{"compound": "Mo3Al", "space_group": "Pm-3n, No. 223", "system": "beryllium diffusion via vacancies, starting pair Be_Mo–V_Mo, lowest pair with Be at Al's site, elemental or spontaneous-vacancy rich limits, no competing compounds", "method": "RPBE on r2SCAN geometries", "remark": "the same calculation in r2SCAN missed its lab check; an upper bound; diffusion in real samples may be far faster", "activation energy of diffusion with equilibrium vacancies, Mo-rich [eV]": 4.96, "activation energy of diffusion with equilibrium vacancies, Al-rich [eV]": 4.65}
{"compound": "Ta2AlC", "space_group": "P63/mmc", "system": "Ir migration by the vacancy mechanism, on Al's site, paired with a vacancy of Al", "method": "r2SCAN", "remark": "this method missed its lab check; diffusion in real samples may be far faster", "activation energy for diffusion including the vacancy formation energy relative to bulk aluminum [eV]": 3.93}
{"compound": "zirconium diboride", "space_group": "P6/mmm, No. 191", "system": "hafnium diffusion via vacancies, substitutional on the Zr site, paired with a Zr vacancy, chemical potentials limited by the elemental phases or spontaneous vacancy formation, competing compounds neglected", "method": "optB86b-vdW on r2SCAN geometries", "remark": "the same calculation in r2SCAN missed its lab check; may not be converged with the cell's size; diffusion in real samples may be far faster", "activation energy of diffusion with equilibrium vacancies, Zr-rich [eV]": 11.51, "activation energy of diffusion with equilibrium vacancies, B-rich [eV]": 8.35}
{"compound": "tantalum nitride", "space_group": "P-62m, No. 189", "system": "yttrium diffusion via vacancies, substitutional on the Ta site, paired with a Ta vacancy, chemical potentials limited by the elemental phases or spontaneous vacancy formation, competing compounds neglected", "method": "PBEsol on r2SCAN geometries", "remark": "the same calculation in r2SCAN missed its lab check; may not be converged with the cell's size; diffusion in real samples may be far faster", "activation energy of diffusion with equilibrium vacancies, Ta-rich [eV]": 6.93, "activation energy of diffusion with equilibrium vacancies, N-rich [eV]": 4.24}
{"compound": "Ti2AlN", "space_group": "P6_3/mmc, No. 194", "system": "niobium diffusion via vacancies, substitutional on the Al site, paired with V_Al", "method": "PBEsol on r2SCAN geometries", "remark": "the same calculation in r2SCAN missed its lab check; diffusion in real samples may be far faster", "activation energy for diffusion including the vacancy formation energy relative to bulk aluminum [eV]": 4.05}
{"compound": "Ti3SiC2", "space_group": "P63/mmc", "system": "Nb migration by the vacancy mechanism, on Si's site, paired with a vacancy of Si", "method": "RPBE on r2SCAN geometries", "remark": "the same calculation in r2SCAN missed its lab check; diffusion in real samples may be far faster", "activation energy for diffusion including the vacancy formation energy relative to bulk silicon [eV]": 3.01}
{"compound": "nickel disilicide", "space_group": "Fm-3m, No. 225", "system": "beryllium diffusion via vacancies, substitutional on the Si site, paired with a Si vacancy, chemical potentials limited by the elemental phases or spontaneous vacancy formation, competing compounds neglected", "method": "r2SCAN", "remark": "this method missed its lab check; an upper bound; diffusion in real samples may be far faster", "activation energy of diffusion with equilibrium vacancies, Ni-rich [eV]": 1.68, "activation energy of diffusion with equilibrium vacancies, Si-rich [eV]": 1.85}
{"compound": "zirconium disilicide", "space_group": "Cmcm, No. 63", "system": "copper diffusion via vacancies, replacing Si, paired with a vacancy on the Si sublattice, axis lengths c < a < b, element-rich limits from the pure elements or spontaneous vacancy formation, ignoring other compounds", "method": "r2SCAN", "remark": "this method missed its lab check; diffusion in real samples may be far faster", "activation energy of diffusion with equilibrium vacancies, Zr-rich [eV]": 1.47, "activation energy of diffusion with equilibrium vacancies, Si-rich [eV]": 2.27}
{"compound": "RuTi", "space_group": "Pm-3m, No. 221", "system": "zinc diffusion via vacancies, substitutional on the Ru site, paired with a Ru vacancy, chemical potentials limited by the elemental phases or spontaneous vacancy formation, competing compounds neglected", "method": "RPBE on r2SCAN geometries", "remark": "the same calculation in r2SCAN missed its lab check; an upper bound; diffusion in real samples may be far faster", "activation energy of diffusion with equilibrium vacancies, Ru-rich [eV]": 6.32, "activation energy of diffusion with equilibrium vacancies, Ti-rich [eV]": 4.84}
{"compound": "NiAl", "space_group": "Pm-3m", "system": "Cd migration by the vacancy mechanism, on Ni's site, paired with a vacancy of Ni, rich limits set by the pure elements or spontaneous vacancies, ignoring other compounds", "method": "r2SCAN", "remark": "this method missed its lab check; an upper bound; diffusion in real samples may be far faster", "activation energy of diffusion with equilibrium vacancies, Ni-rich [eV]": 3.73, "activation energy of diffusion with equilibrium vacancies, Al-rich [eV]": 2.67}
{"compound": "Ru2Al3", "space_group": "I4/mmm", "system": "Ta migration by the vacancy mechanism, on Al's site, paired with a vacancy of Al, rich limits set by the pure elements or spontaneous vacancies, ignoring other compounds", "method": "RPBE on r2SCAN geometries", "remark": "the same calculation in r2SCAN missed its lab check; a lower, disordered structure isn't counted; diffusion in real samples may be far faster", "activation energy of diffusion with equilibrium vacancies, Ru-rich [eV]": 3.05, "activation energy of diffusion with equilibrium vacancies, Al-rich [eV]": 4.18}
{"compound": "titanium disilicide", "space_group": "Cmcm, No. 63", "system": "gallium diffusion via vacancies, replacing silicon, paired with a silicon vacancy, axes a < c < b, rich limits from the pure elements or spontaneous vacancy formation, competing compounds not considered", "method": "RPBE on r2SCAN geometries", "remark": "the same calculation in r2SCAN missed its lab check; diffusion in real samples may be far faster", "activation energy of diffusion with equilibrium vacancies, Ti-rich [eV]": 0.76, "activation energy of diffusion with equilibrium vacancies, Si-rich [eV]": 1.45}
{"compound": "WC", "space_group": "P-6m2", "system": "K migration by the vacancy mechanism, on W's site, paired with a vacancy of W, rich limits set by the pure elements or spontaneous vacancies, ignoring other compounds", "method": "r2SCAN", "remark": "this method missed its lab check; may not be converged with the cell's size; diffusion in real samples may be far faster", "activation energy of diffusion with equilibrium vacancies, W-rich [eV]": 8.47, "activation energy of diffusion with equilibrium vacancies, C-rich [eV]": 8.01}
{"compound": "dimolybdenum carbide", "space_group": "Pbcn, No. 60", "system": "germanium diffusion via vacancies, replacing molybdenum, paired with a molybdenum vacancy, axes a < c < b, rich limits from the pure elements or spontaneous vacancy formation, competing compounds not considered", "method": "RPBE on r2SCAN geometries", "remark": "the same calculation in r2SCAN missed its lab check; diffusion in real samples may be far faster", "activation energy of diffusion with equilibrium vacancies, Mo-rich [eV]": 4.75, "activation energy of diffusion with equilibrium vacancies, C-rich [eV]": 4.47}
{"compound": "dinickel silicide", "space_group": "Pnma, No. 62", "system": "zinc diffusion via vacancies, Ni sublattice, paired with V_Ni, lattice parameters b < a < c, rich limits at the elemental references or the onset of spontaneous vacancy formation, other compounds not considered", "method": "optB86b-vdW on r2SCAN geometries", "remark": "the same calculation in r2SCAN missed its lab check; diffusion in real samples may be far faster", "activation energy of diffusion with equilibrium vacancies, Ni-rich [eV]": 2.14, "activation energy of diffusion with equilibrium vacancies, Si-rich [eV]": 1.34}
{"compound": "titanium monosilicide", "space_group": "Pnma, No. 62", "system": "lithium diffusion via vacancies, on the Si site, paired with a V_Si, axes b < c < a, rich limits from the pure elements or spontaneous vacancy formation, competing phases ignored", "method": "PBEsol on r2SCAN geometries", "remark": "the same calculation in r2SCAN missed its lab check; diffusion in real samples may be far faster", "activation energy of diffusion with equilibrium vacancies, Ti-rich [eV]": 3.72, "activation energy of diffusion with equilibrium vacancies, Si-rich [eV]": 5.42}
{"compound": "VN", "space_group": "P-6m2", "system": "Nb migration by the vacancy mechanism, on V's site, paired with a vacancy of V, rich limits set by the pure elements or spontaneous vacancies, ignoring other compounds", "method": "PBEsol on r2SCAN geometries", "remark": "the same calculation in r2SCAN missed its lab check; diffusion in real samples may be far faster", "activation energy of diffusion with equilibrium vacancies, V-rich [eV]": 7.20, "activation energy of diffusion with equilibrium vacancies, N-rich [eV]": 4.45}
{"compound": "rhodium aluminide", "space_group": "Pm-3m, No. 221", "system": "titanium diffusion via vacancies, substitutional on the Al site, paired with an Al vacancy, chemical potentials limited by the elemental phases or spontaneous vacancy formation, competing compounds neglected", "method": "PBEsol on r2SCAN geometries", "remark": "the same calculation in r2SCAN missed its lab check; diffusion in real samples may be far faster", "activation energy of diffusion with equilibrium vacancies, Rh-rich [eV]": 2.73, "activation energy of diffusion with equilibrium vacancies, Al-rich [eV]": 4.67}
{"compound": "MoC", "space_group": "P-6m2", "system": "Li migration by the vacancy mechanism, on Mo's site, paired with a vacancy of Mo, rich limits set by the pure elements or spontaneous vacancies, ignoring other compounds", "method": "PBEsol on r2SCAN geometries", "remark": "the same calculation in r2SCAN missed its lab check; diffusion in real samples may be far faster", "activation energy of diffusion with equilibrium vacancies, Mo-rich [eV]": 8.52, "activation energy of diffusion with equilibrium vacancies, C-rich [eV]": 8.07}
{"compound": "TaC", "space_group": "Fm-3m", "system": "Bi migration by the vacancy mechanism, on C's site, paired with a vacancy of C, rich limits set by the pure elements or spontaneous vacancies, ignoring other compounds", "method": "RPBE on r2SCAN geometries", "remark": "the same calculation in r2SCAN missed its lab check; may not be converged with the cell's size; diffusion in real samples may be far faster", "activation energy of diffusion with equilibrium vacancies, Ta-rich [eV]": 3.22, "activation energy of diffusion with equilibrium vacancies, C-rich [eV]": 3.64}
{"compound": "zirconium carbide", "space_group": "Fm-3m, No. 225", "system": "iron diffusion via vacancies, substitutional on the Zr site, paired with a Zr vacancy, chemical potentials limited by the elemental phases or spontaneous vacancy formation, competing compounds neglected", "method": "r2SCAN", "remark": "this method missed its lab check; a lower path may be missing; diffusion in real samples may be far faster", "activation energy of diffusion with equilibrium vacancies, Zr-rich [eV]": 9.64, "activation energy of diffusion with equilibrium vacancies, C-rich [eV]": 8.50}
{"compound": "zirconium nitride", "space_group": "Fm-3m, No. 225", "system": "iridium diffusion via vacancies, substitutional on the Zr site, paired with a Zr vacancy, chemical potentials limited by the elemental phases or spontaneous vacancy formation, competing compounds neglected", "method": "RPBE on r2SCAN geometries", "remark": "the same calculation in r2SCAN missed its lab check; diffusion in real samples may be far faster", "activation energy of diffusion with equilibrium vacancies, Zr-rich [eV]": 4.26, "activation energy of diffusion with equilibrium vacancies, N-rich [eV]": 2.29}
{"compound": "iridium monosilicide", "space_group": "Pnma, No. 62", "system": "indium diffusion via vacancies, Si sublattice, paired with V_Si, lattice parameters b < a < c, rich limits at the elemental references or the onset of spontaneous vacancy formation, other compounds not considered", "method": "PBEsol on r2SCAN geometries", "remark": "the same calculation in r2SCAN missed its lab check; an upper bound; diffusion in real samples may be far faster", "activation energy of diffusion with equilibrium vacancies, Ir-rich [eV]": 3.36, "activation energy of diffusion with equilibrium vacancies, Si-rich [eV]": 4.81}
{"compound": "vanadium aluminum carbide", "space_group": "P6_3/mmc, No. 194", "system": "iron diffusion via vacancies, substitutional on the Al site, paired with V_Al", "method": "optB86b-vdW on r2SCAN geometries", "remark": "the same calculation in r2SCAN missed its lab check; diffusion in real samples may be far faster", "activation energy for diffusion including the vacancy formation energy relative to bulk aluminum [eV]": 3.83}
{"compound": "dititanium nitride", "space_group": "P4_2/mnm, No. 136", "system": "chromium diffusion via vacancies, substitutional on the Ti site, paired with a Ti vacancy, chemical potentials limited by the elemental phases or spontaneous vacancy formation, competing compounds neglected", "method": "PBEsol on r2SCAN geometries", "remark": "the same calculation in r2SCAN missed its lab check; diffusion in real samples may be far faster", "activation energy of diffusion with equilibrium vacancies, Ti-rich [eV]": 6.65, "activation energy of diffusion with equilibrium vacancies, N-rich [eV]": 4.44}
{"compound": "platinum dialuminide", "space_group": "Fm-3m, No. 225", "system": "chromium diffusion via vacancies, substitutional on the Al site, paired with an Al vacancy, chemical potentials limited by the elemental phases or spontaneous vacancy formation, competing compounds neglected", "method": "r2SCAN", "remark": "this method missed its lab check; diffusion in real samples may be far faster", "activation energy of diffusion with equilibrium vacancies, Pt-rich [eV]": 2.05, "activation energy of diffusion with equilibrium vacancies, Al-rich [eV]": 3.50}
{"compound": "titanium carbide", "space_group": "Fm-3m, No. 225", "system": "osmium diffusion via vacancies, substitutional on the C site, paired with a C vacancy, chemical potentials limited by the elemental phases or spontaneous vacancy formation, competing compounds neglected", "method": "optB86b-vdW on r2SCAN geometries", "remark": "the same calculation in r2SCAN missed its lab check; an upper bound; diffusion in real samples may be far faster", "activation energy of diffusion with equilibrium vacancies, Ti-rich [eV]": 1.13, "activation energy of diffusion with equilibrium vacancies, C-rich [eV]": 1.99}
{"compound": "Ni2Al3", "space_group": "P-3m1, No. 164", "system": "molybdenum diffusion via vacancies, substitutional on the Al site, paired with an Al vacancy, chemical potentials limited by the elemental phases or spontaneous vacancy formation, competing compounds neglected", "method": "optB86b-vdW on r2SCAN geometries", "remark": "the same calculation in r2SCAN missed its lab check; diffusion in real samples may be far faster", "activation energy of diffusion with equilibrium vacancies, Ni-rich [eV]": 2.69, "activation energy of diffusion with equilibrium vacancies, Al-rich [eV]": 3.72}
{"compound": "trinickel silicide", "space_group": "Pm-3m, No. 221", "system": "tantalum diffusion via vacancies, substitutional on the Ni site, paired with a Ni vacancy, chemical potentials limited by the elemental phases or spontaneous vacancy formation, competing compounds neglected", "method": "PBEsol on r2SCAN geometries", "remark": "the same calculation in r2SCAN missed its lab check; an upper bound; diffusion in real samples may be far faster", "activation energy of diffusion with equilibrium vacancies, Ni-rich [eV]": 2.45, "activation energy of diffusion with equilibrium vacancies, Si-rich [eV]": 1.75}
{"compound": "copper", "space_group": "Fm-3m, No. 225", "system": "antimony diffusion via vacancies, substitutional on the Cu site, paired with V_Cu", "method": "r2SCAN", "remark": "this method missed its lab check on differences between solutes", "intrinsic diffusion activation energy (equilibrium vacancies) [eV]": 1.62, "diffusion activation energy at constant vacancy concentration [eV]": 0.46}
{"compound": "hafnium carbide", "space_group": "Fm-3m, No. 225", "system": "ruthenium diffusion via vacancies, substitutional on the C site, paired with a C vacancy, chemical potentials limited by the elemental phases or spontaneous vacancy formation, competing compounds neglected", "method": "RPBE on r2SCAN geometries", "remark": "the same calculation in r2SCAN missed its lab check; diffusion in real samples may be far faster", "activation energy of diffusion with equilibrium vacancies, Hf-rich [eV]": 1.96, "activation energy of diffusion with equilibrium vacancies, C-rich [eV]": 3.08}
{"compound": "copper dialuminide", "space_group": "I4/mcm, No. 140", "system": "rhenium diffusion via vacancies, substitutional on the Al site, paired with an Al vacancy, chemical potentials limited by the elemental phases or spontaneous vacancy formation, competing compounds neglected", "method": "optB86b-vdW on r2SCAN geometries", "remark": "the same calculation in r2SCAN missed its lab check; diffusion in real samples may be far faster", "activation energy of diffusion with equilibrium vacancies, Cu-rich [eV]": 2.13, "activation energy of diffusion with equilibrium vacancies, Al-rich [eV]": 2.37}